First-principles data

P2_1/c Pb2O3 (100) on Pnma YScO3 (001); r2SCAN+rVV10; work of separation 1.11 J/m²; shortest distance across 2.21 Å; interface dipole -0.09 eV
largely disordered AlZn on amorphous Al2O3 with 4.5 O/nm² between them; r2SCAN (remark: a learned potential made the glass; this method failed its lab check); effective work function 3.963 eV